First-principles data

## WF6 adsorbed on the α-quartz SiO2 (0001) surface (9.7 geminal silanols nm⁻²), undissociated, 0.70 molecules/nm²
HSE06-D3//r2SCAN+rVV10 results
remark: the same calculation in r2SCAN+rVV10 missed its lab check
energy of adsorption, negative when adsorption is favorable: -0.33 eV